Calculated properties

| Crystal | Method | d(C_ads–Ru_surf), shortest [Å] | Maximum C–C bond distance in the adsorbate [Å] | d_C–H of the adsorbed species [Å] |
|---|---|---|---|---|
| CCCHCC adsorbate on Ru(10-11) | rev-vdW-DF2 | 2.03 | 1.46 | 1.10 |